Calculated properties

HSE06 run on Si dangling bond (backed by two O and one Si) with added NH2 near the interface of SiO2 on Si0.75Ge0.25(110) strained to Si, 1.4 Å into the amorphous SiO2 from interface 1 (remark: one site in one model; the site was built around H, so may be tight; a lower structure may be missing; not checked against measurements) finished: energy of the passivation reaction with N2 and H2 molecules as atom reservoirs, Fermi level at the mid-gap of Si0.75Ge0.25, exothermic < 0 = -2.84 eV, passivation energy E_pass (NH3 in, 1/2 H2 out, negative = exothermic) at midgap Fermi level of Si0.75Ge0.25 = -1.73 eV
PW6B95-D3(BJ)//ωB97X-D3(BJ) run on the gas-phase silylation ReF6 + Si2Cl6 → Re(SiCl3)F5 + SiCl3F (remark: not checked against measurements; strong spin-orbit coupling is left out) finished: heat of reaction ΔH at 298 K = -80.0 kJ/mol